compound; space group; theory; result
CaCdGe; P4/nmm; GGA-PBEsol; near-Fermi-level density of states (DOS, window half-width ≈ 0.4 eV) 0.257 states/eV per atom
tetragonal PrAgO; P4/nmm; GGA-PBEsol; computed VBM–CBM gap 0.00 eV